First-principles data

r2SCAN gives AgSrH3 in Pm-3m a density of 5.27 g/cm³, a cohesive energy of 2.62 eV/atom and a states at Fermi level of 0.036 per eV per atom. r2SCAN gives Hg2WTe2O8 in P-1 a density of 6.56 g/cm³, an energy above competing phases of 45 meV/atom and a cohesive energy of 4.03 eV/atom. PBEsol predicts that CoV2B in Cmcm has a density of 6.92 g/cm³ and a states at Fermi level of 1.03 per eV per atom. r2SCAN predicts that AlMgNaF6 in R3 has a density of 3.02 g/cm³, an energy above competing phases of 11 meV/atom and a cohesive energy of 4.97 eV/atom. PBEsol gives Au2Ca in I4/mmm a density of 11.70 g/cm³ and a states at Fermi level of 0.36 per eV per atom. r2SCAN predicts that Ba2SmTaO6 in I4/m has a density of 7.48 g/cm³ and an energy above competing phases of -61 meV/atom. r2SCAN predicts that MgCa3Ge5O14 in P321 has a density of 4.32 g/cm³, an energy above competing phases of 23 meV/atom and a cohesive energy of 5.31 eV/atom. r2SCAN predicts that Re2WZr in Fm-3m has a density of 16.42 g/cm³, an energy above competing phases of 102 meV/atom, a cohesive energy of 7.39 eV/atom and a states at Fermi level of 0.22 per eV per atom. PBE gives Zr2B2S in P6_3/mmc a density of 5.97 g/cm³, an energy above competing phases of 21 meV/atom, a cohesive energy of 6.85 eV/atom and a states at Fermi level of 0.13 per eV per atom. PBE gives Au2ThGe2 in I4/mmm a density of 12.29 g/cm³, an energy above competing phases of 38 meV/atom, a cohesive energy of 4.42 eV/atom and a states at Fermi level of 0.43 per eV per atom. r2SCAN gives BePd3 in P4/mmm a density of 10.47 g/cm³, an energy above competing phases of -16 meV/atom, a cohesive energy of 4.41 eV/atom and a states at Fermi level of 0.40 per eV per atom. r2SCAN+rVV10 predicts that KSrP in P-62m has a density of 2.93 g/cm³ and a cohesive energy of 2.90 eV/atom. r2SCAN gives PdPo in P6_3/mmc a density of 11.15 g/cm³, an energy above competing phases of -26 meV/atom, a cohesive energy of 3.41 eV/atom and a states at Fermi level of 0.48 per eV per atom. r2SCAN+rVV10 gives AlTl2CuP2 in Ibam a density of 7.23 g/cm³, a cohesive energy of 3.47 eV/atom and a states at Fermi level of 0.107 per eV per atom. r2SCAN gives CdSe2C2N2 in C2/m a density of 3.51 g/cm³, an energy above competing phases of 387 meV/atom and a cohesive energy of 4.26 eV/atom. r2SCAN+rVV10 predicts that HfK2P2 in Ibam has a density of 3.42 g/cm³, an energy above competing phases of 19 meV/atom and a cohesive energy of 3.96 eV/atom.